{"compound": "vacuum-separated HfO2 (100) slab containing 6 cation planes and constructed from the antipolar orthorhombic structure (space group Pbca)", "system": "indexed on a 10.0 × 5.2 × 5.0 Å cell, with 1 HCl taken up on each face per 26 Å² cell", "method": "r²SCAN+rVV10", "remark": "not checked against measurements", "mean cation Bader charge in cation layer 1 (counted from the surface, mean of both faces) [e]": 2.61, "mean cation Bader charge in cation layer 2 (counted from the surface, mean of both faces) [e]": 2.66, "mean cation Bader charge in cation layer 3 (counted from the surface, mean of both faces) [e]": 2.66}
{"compound": "freestanding Hf0.5Zr0.5O2 membrane with (010) faces and 6 cation layers, derived from the monoclinic P21/c polymorph", "system": "Hf and Zr in alternate planes, with 1 × (3 O replaced by 2 N) on each face per 27 Å² cell", "method": "r²SCAN+rVV10", "remark": "not checked against measurements", "mean cation Bader charge in cation layer 1 (counted from the face with the higher vacuum level) [e]": 2.48, "mean cation Bader charge in cation layer 2 (counted from the face with the higher vacuum level) [e]": 2.54, "mean cation Bader charge in cation layer 3 (counted from the face with the higher vacuum level) [e]": 2.66, "mean cation Bader charge in cation layer 4 (counted from the face with the higher vacuum level) [e]": 2.66, "mean cation Bader charge in cation layer 5 (counted from the face with the higher vacuum level) [e]": 2.59, "mean cation Bader charge in cation layer 6 (counted from the face with the higher vacuum level) [e]": 2.38}